Simulation summary

DD-PBE0 on r2SCAN geometries gives an added Pb atom in organosilicate glass (SiCOH), methyl-to-silicon ratio 2:3 (total cell charge 0, mean over cells of the lowest-energy site) (remark: not checked against measurements; the glass is a bond-switching model) a formation energy with μ_Pb set to the energy of an isolated Pb atom of -0.13 eV.
RPBE at r2SCAN's lattice predicts that a Si self-interstitial in 4H-carborundum [P6₃mc] (4H polytype, charge -2, C1 symmetry, local vibrational mode: the 3rd highest of 4 found about its light atoms, in a phonon gap) (remark: its lab check passed, but had no case like this; further local modes may be missing) has a harm. freq. of 701 cm⁻¹.
DD-r2SCAN predicts that Nb at the Zr position in monoclinic zirconium(IV) oxide [P2₁/c] (energetically preferred configuration in each charge state) (remark: not checked against measurements) has an Ω_rel at q = 0 of -1.7 Å³.
HSE06-D3(BJ)//r2SCAN+rVV10 predicts that the reaction SiH2Cl* + H* → SiH2* + HCl(g) (elimination from an adsorbed fragment; the group's Cl leaves with the other site's H) at two neighbouring atoms of a step's edge (Si-SiH2Cl and Si-H) on 2×1-reconstructed Si(001) with unrebonded SB steps, otherwise H-terminated (4.73 nm² surface cell) (remark: not checked against measurements; a lower path may exist) has an activation energy of 2.91 eV.